First-principles data

[r2SCAN + T-matrix and Boltzmann transport] 4H-silicon carbide (space group P63mc, hexagonal), substitutional oxygen impurity at the carbon site, 4H, C(h) site, q = 0, O off-center, orientational average (remark: this method missed its lab check; rough, as a distortion around the defect is nearly unstable): defect concentration nd that lowers κL by 10% at 300 K = 1.7e+18 per cm³, defect concentration nd that lowers κL by 50% at 300 K = 2.7e+19 per cm³
[r2SCAN + T-matrix and Boltzmann transport] alpha-gallium oxide (space group R-3c, rhombohedral), substitutional nitrogen impurity at the oxygen site, -1 charge state, excluding phonon scattering by free carriers, isotropic average (remark: this method missed its lab check on dopants that give free carriers; the defect's scattering is probably a little low): defect concentration nd that lowers κL by 10% at 300 K = 5.2e+20 per cm³
[PBEsol (partly with r2SCAN force constants) + T-matrix and Boltzmann transport] indium gallium zinc oxide (ZnInGaO4) (space group R3m, rhombohedral), substitutional sodium impurity at the zinc site, ordered host, defect charge -1, carrier scattering of phonons omitted, direction-averaged (remark: the same calculation in r2SCAN missed its lab check on dopants that give free carriers; the defect's scattering is probably a little low; the change in the bonds probably reaches beyond the atoms calculated; the real, disordered material conducts heat much less well): defect concentration nd that lowers κL by 10% at 300 K = 1.4e+20 per cm³
[HSE06 (partly with r2SCAN force constants) + T-matrix and Boltzmann transport] cubic BAs (space group F-43m), Mo on B's site, charge -1, no free-carrier scattering (remark: the same calculation in r2SCAN missed its lab check on dopants that give free carriers; from a small supercell, whose images affect the defect strongly): defect concentration nd that lowers κL by 10% at 300 K = 3.5e+17 per cm³, defect concentration nd that lowers κL by 50% at 300 K = 3.9e+18 per cm³
[r2SCAN + T-matrix and Boltzmann transport] wurtzite gallium nitride (space group P63mc, hexagonal), substitutional tin impurity at the gallium site, +1 charge state, excluding phonon scattering by free carriers, isotropic average (remark: this method missed its lab check on dopants that give free carriers; the defect's scattering is probably a little low): defect concentration nd that lowers κL by 10% at 300 K = 1.7e+19 per cm³, defect concentration nd that lowers κL by 50% at 300 K = 2.5e+20 per cm³
[r2SCAN + T-matrix and Boltzmann transport] zinc-blende indium phosphide (space group F-43m, cubic), substitutional lead impurity at the indium site, charge state +1, free-carrier scattering neglected (remark: this method missed its lab check on dopants that give free carriers; the defect's scattering is probably a little low): defect concentration nd that lowers κL by 10% at 300 K = 3.2e+18 per cm³, defect concentration nd that lowers κL by 50% at 300 K = 6.7e+19 per cm³
[HSE06 (partly with r2SCAN force constants) + T-matrix and Boltzmann transport] diamond (carbon), lithium interstitial, charge state -1, free-carrier scattering neglected (remark: the same calculation in r2SCAN missed its lab check on dopants that give free carriers; from a small supercell, whose images affect the defect strongly): defect concentration nd that lowers κL by 10% at 300 K = 2.9e+18 per cm³, defect concentration nd that lowers κL by 50% at 300 K = 4.4e+19 per cm³
[HSE06 (partly with r2SCAN force constants) + T-matrix and Boltzmann transport] magnesium oxide (MgO) (space group Fm-3m, cubic), substitutional platinum impurity at the magnesium site, charge state +2, free-carrier scattering neglected (remark: the same calculation in r2SCAN missed its lab check on dopants that give free carriers; the defect's scattering is probably a little low): defect concentration nd that lowers κL by 10% at 300 K = 1.6e+19 per cm³, defect concentration nd that lowers κL by 50% at 300 K = 2.2e+20 per cm³
[PBEsol (partly with r2SCAN force constants) + T-matrix and Boltzmann transport] zinc-blende gallium phosphide, substitutional magnesium impurity at the gallium site, charge state -1, free-carrier scattering neglected (remark: the same calculation in r2SCAN missed its lab check on dopants that give free carriers; the defect's scattering is probably a little low): defect concentration nd that lowers κL by 10% at 300 K = 8.9e+18 per cm³, defect concentration nd that lowers κL by 50% at 300 K = 1.3e+20 per cm³
[PBEsol (partly with r2SCAN force constants) + T-matrix and Boltzmann transport] zinc-blende gallium arsenide, substitutional tantalum impurity at the gallium site, neutral charge state, spin magnetic moment 2 μB (remark: the same calculation in r2SCAN missed its lab check; leaves out scattering by the defect's spin or reorientation; from a small supercell, whose images affect the defect strongly): defect concentration nd that lowers κL by 10% at 300 K = 8.2e+18 per cm³, defect concentration nd that lowers κL by 50% at 300 K = 1.7e+20 per cm³